First-principles data

Formula, Case, Functional, Average length of the stretching bonds [Å]
α-cristobalite SiO2(101) with 4.9 single silanols per nm², "band of the O-H stretch of hydrogen-bonded OH bonded to Si (the higher in wavenumber of 2 such; one mode per cell) at the reacting site before the step Ta-O-H* + HfCl4 → Ta-O-HfCl3* + HCl (earlier: TaCl5 binds at O-H and loses Cl as HCl, then H2O replaces the grafted group's Cl with OH, releasing HCl (four times)), 1.6 nm² cell", rev-vdW-DF2, 0.985